DFT results

crystal	space group	functional	formation energy from the elements [eV per atom]
Sn3N2P2	P2_1/m	LDA	0.19
In2Ga2AlN5 (indium gallium aluminum nitride)	R3m	PET-OMat-S (machine-learned potential)	-0.39